Within hybrid DFT (HSE06), Rb2AuRhF6 [Fm-3m] is found to have a calculated min. direct gap of 2.931 eV and a m_h* (harmonic average over directions) of 1.103 m_0. BaSrTl2I6 [R3] was studied in DFT (PBEsol), where its extinction coefficient at 193 nm equals 1.433.